DFT results

Cd1 Se2 Sn3 Te2 (R3m, rhombohedral), on the lattice of CdPb3Se2Te2 by DFT-r2SCAN → calculated band gap 0.4 eV
Al2 S1 Se2 (Cc, monoclinic), -0.5% uniaxial strain along [001] by DFT-HSE06 → calculated band gap 3.7 eV
Al6O (R-3m), on the lattice of Ga6O by DFT-HSE06 → calculated band gap 0.0 eV
strontium aluminum niobium oxide Sr2AlNbO6 (Fm-3m, cubic), -1.5% biaxial strain in the (001) plane by M06-2X → calculated band gap 7.9 eV
copper bismuth oxide CuBi2O6 (C2, monoclinic) by DFT-HSE06 → calculated band gap 0.0 eV
copper gallium scandium oxide Cu2GaScO4 (P-3m1, trigonal) by DFT-HSE06 → calculated band gap 2.5 eV
ordered Mg0.25Cd0.25Zn0.5S (I-42m, tetragonal), +0.75% biaxial strain in the (001) plane by DFT-HSE06 → calculated band gap 3.2 eV
Ag-Cu-Sn compound AgCu2Sn4 (C2/m, monoclinic), on the lattice of NiCu2Sn4 by HSE12 → calculated band gap 0.0 eV
KFeO6Cl (P312), at 5 GPa by DFT-HSE06 → calculated band gap 3.1 eV
Mo2 Se4 Te2 Zr1 (Cm, monoclinic), -1.5% biaxial strain in the (010) plane by r2SCAN+rVV10 (remark: doubtful: the gap is so narrow that the bands may be crossed or inverted) → calculated band gap 0.1 eV
MgAs2 (Cmce) by DFT-PBEsol → calculated band gap 0.0 eV
Fe-Al compound FeAl5 (P-62m, hexagonal), no spin by DFT-PBEsol → calculated band gap 0.0 eV